First-principles data

## ScAu8Ga2 in C2/m, (001) surface, 19.4 Å film
HISS results
work function φ: 4.4 eV

## Ni₂Hf₂Mg in #127, (100) slab, thickness t = 7.2 Å
r2SCAN+rVV10 results
work function φ: 4.1 eV

## Sn₂Ir₃Ti₂ in #160, (11-20) slab, thickness t = 11.0 Å
BEEF-vdW results
work function φ: 4.5 eV

## GaAgBaGe₂ in #119, (100) slab, thickness t = 6.9 Å
TM results
work function φ: 3.7 eV

## CrMo₃Nb₄ in #123, (110) slab, thickness t = 4.5 Å
PBEsol+SOC results
work function φ: 4.5 eV

## VTiN in #156, (11-20) slab, thickness t = 7.2 Å
optB88-vdW results
work function φ: 3.0 eV

## BaMg5Ga2 in Immm, (100) surface, 11.2 Å film
r²SCAN results
work function φ: 3.4 eV

## Zr₂BTe in #194, (11-20) slab, thickness t = 9.0 Å
GGA-PBEsol results
work function φ: 4.0 eV

## AlGa₃Zr₃, thin film exposing the (100) face, about 10 Å thick, orientation given in the ordered crystal's axes, with indium in place of the outermost aluminum
LDA results
work function φ: 4.1 eV

## Zn₆Pt₃Ba₂ in #189, (10-10) slab, thickness t = 13.5 Å
r2SCAN+SOC results
work function φ: 2.8 eV

## InAu₅Pd₆ in #71, (001) slab, thickness t = 12.5 Å
GGA-PBEsol results
work function φ: 5.3 eV

## MgTiZn2 in Fm-3m, (110) surface, 4.5 Å film
r²SCAN results
work function φ: 3.8 eV

## MoVS4 in C2/m, sheet, 1 layer
r2SCAN+D3(BJ) results
work function φ: 6.1 eV

## SnMoSe4, Te substituting for Se (next to 2 Mo and 1 Sn) in a sheet, 1 in 24
HISS results
remark: doubtful: this k-mesh is coarse for a metal
work function φ: 5.8 eV

## Zr₈Sc, thin film exposing the (001) face, roughly 9 Å in thickness, outermost Sc sites occupied by Lu
HSE06 results
work function φ: 3.8 eV

## GaNb in #141, (001) slab, thickness t = 19.7 Å
BLYP results
work function φ: 3.7 eV

## CuO₂Br, thin film exposing the (11-20) face, about 9 Å thick, orientation given in the ordered crystal's axes, with cobalt in place of the outermost copper
r²SCAN results
remark: doubtful
work function φ: 6.0 eV

## Pt₄Ru₅ in #139, (001) slab, thickness t = 7.6 Å
r²SCAN results
work function φ: 5.3 eV

## PtLa in #225, (110) slab, thickness t = 4.2 Å
sX-LDA results
work function φ: 3.4 eV

## MgMnRhPt in F-43m, (110) surface, 4.3 Å film
r²SCAN results
work function φ: 4.2 eV

## Cu₂MnRb₂Te₄, thin film exposing the (110) face, about 8 Å thick, orientation given in the ordered crystal's axes, with selenium in place of the outermost tellurium
r²SCAN results
work function φ: 4.3 eV

## Mn4FeNi5 in C2/m, (110) surface, 7.7 Å film
HSE06 results
work function φ: 3.8 eV

## GaAu₂BaGe in #129, (100) slab, thickness t = 9.2 Å
r2SCAN+SOC results
work function φ: 3.7 eV

## Sn₂Ba₃ in #96, (100) slab, thickness t = 9.8 Å
vdW-DF3-opt1 results
work function φ: 2.8 eV

## ZnSr₂Ba in #99, (110) slab, thickness t = 11.4 Å
HSE06 results
work function φ: 2.6 eV

## Rh₂B in #62, (010) slab, thickness t = 7.5 Å
r2SCAN+D3(BJ) results
work function φ: 4.9 eV

## Fe2HfSi2 in Pbcm, (010) surface, 10.4 Å film
r²SCAN results
remark: doubtful
work function φ: 4.3 eV

## CrP4, (001) film, about 11 Å thick, with Sb for the outermost P
vdW-DF-cx results
work function φ: 4.5 eV

## NiPtCoFe in #160, (11-20) slab, thickness t = 7.8 Å
GGA-PBEsol results
work function φ: 4.7 eV

## InAu₅Ca₄ in #123, (110) slab, thickness t = 10.1 Å
HSE06 results
work function φ: 3.0 eV

## plutonium antimonide in #225, (001) slab, thickness t = 9.2 Å
r²SCAN results
work function φ: 4.0 eV

## Ta2Fe3Co, (10-10) film, about 12 Å thick (on the ordered crystal's own axes), with Mo for the outermost Fe
GGA-PBEsol results
work function φ: 4.3 eV